crystal	symmetry	case	theory	remark	result
gas-phase dissociative electron attachment e⁻ + AlH2(OiPr) → AlH2⁻ + OiPr	-	-	r2SCAN-D4//ωB97X-D3(BJ)	not checked against measurements	0 K thermochemical threshold energy 3.80 eV
CHCCHCHCHC on the (211) surface of rhodium	-	-	optB88-vdW//rev-vdW-DF2	the same calculation in rev-vdW-DF2 missed its lab check	formation energy w.r.t. CH4(g) + H2(g) 5.13 eV
Ru(10-15) with adsorbed cyclo-C(CHC)CHCHCHCHCH	-	-	rev-vdW-DF2	this method missed its lab check	formation energy w.r.t. CH4(g) + H2(g) 5.64 eV
an O vacancy in amorphous In-Ga-Zn oxide (In:Ga:Zn = 5:1:6)	-	162-atom sample no. 7	HSE06 hybrid DFT	a learned potential made the glass; not checked against measurements; the RPA puts such levels lower in energy; corrected for the glass's own relaxation	defect level +2/0 below E_C (positive = below the CBM), with each charge state at its minimum-energy site -0.49 eV
Si_W in free-standing monolayer 2H-WS2	-	-	r2SCAN+rVV10	-	thermodynamically stable charge state with the Fermi level at mid-gap 0.00 e
the reaction MoI* → Mo* + I* on Mo(111)	-	-	harmonic transition-state theory on RPBE//rev-vdW-DF2	-	lg(k_fwd/s⁻¹) at 200 °C 9.1; lg(k_fwd/s⁻¹) at 300 °C 9.6; lg(k_fwd/s⁻¹) at 400 °C 10.0; common logarithm of the rate constant of the back reaction in s⁻¹ per site, at 300 °C and unit coverages 8.5
pyridine adsorbed on amorphous SiO2 with 4.1 OH per nm²	-	coverage 0.69 per nm², intact	r2SCAN+rVV10	one small patch, and a learned potential made the glass; the surface is metastable, as it has a lower form	substrate deformation energy E_def,sub 0.26 eV; adsorbate contribution to the deformation energy 0.01 eV; interaction energy between the deformed adsorbate and the deformed surface -1.44 eV; E_c^nl contribution to E_ads -0.33 eV
the reaction CH2CHCH(CH2)O* + O* → CH2CH(O)CHCH* + OH* on Ir(111)	-	-	optB88-vdW//rev-vdW-DF2	the same calculation in rev-vdW-DF2 missed its lab check	activation energy E_a (reference: reactants adsorbed separately) 1.45 eV
(0001) surface of β-Si3N4 with NH2 and NH coverages of 6.0 and 6.0 nm⁻²	-	N atom (in CH5InN; bonded to 2 H and In; accepting 2 H bonds from N) of the adsorbed product of the step N-InMe2* + NH3 → N-InMe(NH2)* + CH4 (earlier: InMe3 binds at N-H and loses Me as CH4), surface coverage 0.67 nm⁻²	r2SCAN ΔSCF on r2SCAN+rVV10 geometries	not checked against measurements; the product may have lower forms	shift in N 1s core ionisation energy relative to nitrogen attached to 3 H in NH3 gas -3.89 eV; initial-state part of BE(N 1s) − BE(1s of N bonded to 3 H in NH3 gas) -1.17 eV; final-state term of ΔBE(N 1s) vs. gas-phase NH3 (reference N bonded to 3 H) -2.72 eV
orthorhombic antipolar Hf0.5Zr0.5O2 (space group No. 61, Pbca) containing scandium on 12.5% of its cation sites and charge-balancing oxygen vacancies on 3.12% of its O sites	-	stress-free, Hf14Zr14Sc4O62 SQS supercell, one configuration	r2SCAN meta-GGA	not checked against measurements	shortest lattice parameter of the pseudocubic cell 5.037 angstrom; length of the middle pseudocubic axis 5.107 angstrom; longest pseudocubic lattice constant 5.213 angstrom
4H-carborundum	-	Mg_Si defect, 4H polytype, charge -1, spin 1/2, on the quasi-cubic site of Si, about Cs symmetry, nucleus: C with 4 Si at 1.88 to 1.89 Å, 2.97 Å from the atom with the most spin, mean of 2 alike	r2SCAN on HSE06 geometries	in a test radical the isotropic part was over 25% off the all-electron value	A_iso(¹³C) 3.26 MHz; axial component b of the carbon-13 hyperfine tensor (A∥ = a + 2b) 1.77 MHz
amorphous Ta2O5 with 4.7 OH per nm²	-	reaction O-H* + MoOF4 → O-MoOF3* + HF, 1.27 nm² cell, gas at 10 Pa	transition-state theory on HSE06-D3(BJ)//r2SCAN+rVV10	r2SCAN+rVV10 missed its lab check on sticking probabilities; a lower path may exist; a proton moves first, over the path's highest saddle; one patch of a glass that a learned potential made; the slab has a lower form; with estimated vibrations	log10 of the backward rate constant (s⁻¹) at 250 °C 6.7; decadic logarithm of the reaction probability per incident molecule at 250 °C 0.0
AlFI2 on the mixed aluminum/iridium-terminated IrAl (110) surface	-	-	rev-vdW-DF2	this method missed its lab check on binding energies; some starts fell apart, so it may be short-lived	harmonic Gibbs free energy of adsorption at 10 Pa and 200 °C -1.82 eV; harmonic Gibbs free energy of adsorption at 10 Pa and 300 °C -1.55 eV; harmonic Gibbs free energy of adsorption at 10 Pa and 400 °C -1.28 eV
gas-phase dissociation TiCp2Cl⁺ → TiCpCl + Cp⁺	-	-	ωB97M-V//ωB97X-D3(BJ)	not checked against measurements	dissociation energy at 0 K 4.98 eV
4-layer stack of InSe in AbbA BccB CaaC AccA stacking	-	site order: bottom to top, uppercase = anion	rev-vdW-DF2	not checked against measurements	ΔV (electrostatic potential averaged over atomic sites, layer 2 − layer 1, counted from the bottom) 12.6 mV; ΔV (electrostatic potential averaged over atomic sites, layer 3 − layer 2, counted from the bottom) -9.6 mV; ΔV (electrostatic potential averaged over atomic sites, layer 4 − layer 3, counted from the bottom) -19.3 mV
amorphous Si2N2O functionalized with NH2 at 1.7/nm², OH at 3.4/nm² and NH at 3.4/nm²	-	HfCl4 adsorbed on a full inhibitor layer of (dimethylamino)trimethylsilane (bound by SiMe3(NMe2) + H* → SiC3H9* + C2H7N; 2.5 per nm²), less one molecule per cell,, cell footprint 1.18 nm²	transition-state theory on ωB97M-V//r2SCAN+rVV10	not checked against measurements; one patch of a glass that a learned potential made; the slab has a lower form; with estimated vibrations	Arrhenius activation energy of molecular desorption at 250 °C 1.23 eV; log10 of the molecular desorption rate constant in s⁻¹ at 150 °C 3.8; log10 of the molecular desorption rate constant in s⁻¹ at 250 °C 6.6; log10 of the molecular desorption rate constant in s⁻¹ at 350 °C 8.5
an isolated pair of neutral O and Ge atoms	-	lowest electronic state found, head-on collision, by centre-of-mass energy	scalar-relativistic LDA	not checked against measurements	distance of closest approach r_0 at E = 1 eV 1.211 angstrom; distance of closest approach r_0 at E = 3 eV 1.184 angstrom; distance of closest approach r_0 at E = 10 eV 1.113 angstrom; distance of closest approach r_0 at E = 30 eV 0.993 angstrom; distance of closest approach r_0 at E = 100 eV 0.799 angstrom; distance of closest approach r_0 at E = 300 eV 0.588 angstrom
individual C atom on an uncovered MgO(100) substrate	-	-	transition-state theory on PBEsol with r2SCAN+rVV10's prefactor	the same calculation in r2SCAN+rVV10 missed its lab check on barriers; assumes that the spin changes freely along the path	Γ_hop per path in the easiest direction at 25 °C 6.3e-08 s⁻¹; Γ_hop per path in the easiest direction at 100 °C 0.00055 s⁻¹; Γ_hop per path in the easiest direction at 250 °C 17 s⁻¹; Γ_hop per path in the easiest direction at 400 °C 5300 s⁻¹
cobalt monoaluminide	Pm-3m	Co randomly substituted for Al, defect site fraction 6.1/100 overall, 12% on Al sites, spin-polarized with FM initial guess	r2SCAN on PBEsol geometries	this functional tends to overestimate metals' moments	Fermi-level DOS per atom 0.36 states/(eV atom)
aqueous cleavage of the Si-O bond of Si(OSiH3)2(CH3)-OSiH3 (a cluster model of a low-k organosilicate) by H2O2 (keeping its O-O bond)	-	microsolvated by 3 extra waters, 1 mol/L etchant, associative route	r2SCAN-D4/SMD//B3LYP-D4	this method missed its lab check	Gibbs free energy barrier at 25 °C (largest rise from the reactants or any preceding minimum) 96.6 kJ mol⁻¹; log₁₀(k_TST/s⁻¹) per bond (25 °C, [etchant] = 1 M) -4.1
MoF6 adsorbed on the silicon-terminated (112) face of tetragonal MoSi2 already carrying 16.9 silicon adatoms per square nanometer	-	1.24 nm² of surface per periodic cell	optB88-vdW//rev-vdW-DF2	the same calculation in rev-vdW-DF2 missed its lab check on clean surfaces; the layer rearranges into a lower form than its reference; a ligand has nearly left the adsorbed molecule; the layer has a lower arrangement that the search missed	shift in adsorption energy vs. the clean surface (positive if weaker) 0.18 eV
low-density amorphous InGaZnO4 (5.24 g/cm³)	-	O atom (bonded to 2 In and 1 Ga at 1.87 to 2.15 Å), defect-free, melt-quenched sample 8	HSE06 on r2SCAN geometries	such values missed their lab check; a learned potential made the glass	¹⁷O NMR quadrupolar coupling parameter C_Q 5.98 MHz
N dopant at the O site of amorphous Ga-Zn-O with cation ratio Ga:Zn = 1:1	-	site: O, original coordination: 3 Ga (1.88, 1.88, 1.97 Å), Fermi level: CBM, reference states: ½N2 and ½O2	HSE06 hybrid DFT	a learned potential made the glass; not checked against measurements, and a related check on crystals missed; a single hole may be bound too weakly; one site in one model	E_f (q = 0) 4.37 eV
hexagonal SiC (4H, P6₃mc) with 1.3×10²¹ Ga atoms/cm³ occupying 2.78% of the Si positions	-	periodic array of neutral dopants, site beside 4 C (hexagonal), at the undoped r2SCAN lattice, site symmetry 3m	r2SCAN meta-GGA	the same calculation in HSE06 missed its lab check; another form is close in energy, and other methods may prefer it	SOC-induced change in optical effective mass (undoped host, rigid bands, same hole concentration) 0.0 %